Computed values

r²SCAN+SOC run on Ti2Nb3CN4 [P-6m2], neutral C interstitial, 40-atom cell, from the pure elements (remark: doubtful: it includes the strain energy of another functional's geometry) finished: defect formation enthalpy ΔHf = -0.62 eV
DFT-r2SCAN run on Sr3PdGa3 [P-1], neutral Sr vacancy (next to 5 Ga and 3 Pd), 28-atom cell, from the pure elements finished: defect formation enthalpy ΔHf = 2.22 eV